r2SCAN+rVV10 run on C14H10N2O4PtS4 (P-1) finished: ΔE(VB1–VB2) = 0.12 eV
r2SCAN+rVV10 run on C17H10Br2O4S (P-1) finished: ΔE(VB1–VB2) = 0.01 eV